DFT results

PBEsol on HSE06 geometries predicts that the point defect Zn_Si in beta-Si₃N₄ (q = 0, S = 1, approx. Cs point group) has a total spin-up minus spin-down population of the N atoms of 1.94 electrons, a total spin-up minus spin-down population of the Si atoms of 0.02 electrons and a total spin-up minus spin-down population of the Zn atoms of 0.04 electrons.